- Ti-Ag-Zn compound Ti5AgZn6 in Immm, No. 71: r2SCAN resistivity times mean free path along worst axis 52.9 ×10⁻¹⁶ Ω m²
- La-Zn-Ga compound La3Zn9Ga2 in Immm, No. 71: r2SCAN resistivity times mean free path along worst axis 25.5 ×10⁻¹⁶ Ω m²
- Ti2NiPdAu2Al2 in P-4m2, No. 115: r2SCAN resistivity times mean free path along worst axis 12.7 ×10⁻¹⁶ Ω m²
- CoGaGe2 in Cmcm: r2SCAN resistivity times mean free path along worst axis 29.5 ×10⁻¹⁶ Ω m²
- Ti6NiGe2 in P-62m: r2SCAN resistivity times mean free path along worst axis 50.0 ×10⁻¹⁶ Ω m²
- Zr2Cu5Zn12 in R-3m: r2SCAN resistivity times mean free path along worst axis 21.9 ×10⁻¹⁶ Ω m²
- Ba-Ca-Pt compound BaCa2Pt9 in R-3m, No. 166: r2SCAN resistivity times mean free path along worst axis 45.8 ×10⁻¹⁶ Ω m²
- magnesium cobalt ruthenium germanide Mg2CoRuGe2 in Ibam, No. 72: r2SCAN resistivity times mean free path along worst axis 163 ×10⁻¹⁶ Ω m²
- Sr-Fe-Al compound SrFeAl11 in C2/m, No. 12: r2SCAN resistivity times mean free path along worst axis 31.8 ×10⁻¹⁶ Ω m²
- Hf2Ru5AlB2 in P4/mbm: r2SCAN resistivity times mean free path along worst axis 23.0 ×10⁻¹⁶ Ω m²
- Sr3AuIn3Ge2 in P-62m: r2SCAN resistivity times mean free path along worst axis 48.3 ×10⁻¹⁶ Ω m²
- 6H-perovskite Ba3LaIr2O9: r2SCAN resistivity times mean free path along worst axis 159 ×10⁻¹⁶ Ω m², spin polarisation of current -82 %
- Ca-Rh-Ag compound Ca3RhAg in Fmmm, No. 69: r2SCAN resistivity times mean free path along worst axis 25.4 ×10⁻¹⁶ Ω m²
- Sr-Ca-Ag-Zn compound SrCaAgZn in Amm2, No. 38: r2SCAN resistivity times mean free path along worst axis 24.3 ×10⁻¹⁶ Ω m²
- niobium nickel germanide Nb4NiGe in P4/mcc, No. 124: r2SCAN resistivity times mean free path along worst axis 24.4 ×10⁻¹⁶ Ω m²
- CaNiPt in Imma: r2SCAN resistivity times mean free path along worst axis 12.7 ×10⁻¹⁶ Ω m²
- MnBr2Cl in Pnna, No. 52: r²SCAN+U+rVV10 resistivity times mean free path along worst axis 175 ×10⁻¹⁶ Ω m², spin polarisation of current 100 %
- LaAuIn in Pnma: r2SCAN resistivity times mean free path along worst axis 25.8 ×10⁻¹⁶ Ω m²
- Sr-Mg-Ag compound SrMg6Ag6 in Immm, No. 71: r2SCAN resistivity times mean free path along worst axis 16.2 ×10⁻¹⁶ Ω m²
- Y-Rh-Ir compound Y2RhIr in P4/mmm, No. 123: r2SCAN resistivity times mean free path along worst axis 16.9 ×10⁻¹⁶ Ω m²
- La2GeSi3 in Pmm2, No. 25: r2SCAN resistivity times mean free path along worst axis 21.0 ×10⁻¹⁶ Ω m²
- WMoNiB2 in Imm2: r2SCAN resistivity times mean free path along worst axis 19.3 ×10⁻¹⁶ Ω m²
- Sr-Mg-Pt compound SrMg4Pt in Pmma, No. 51: r2SCAN resistivity times mean free path along worst axis 24.1 ×10⁻¹⁶ Ω m²
- La6Sb3P2Te in C2/m, No. 12: r²SCAN+rVV10 resistivity times mean free path along worst axis 56.6 ×10⁻¹⁶ Ω m²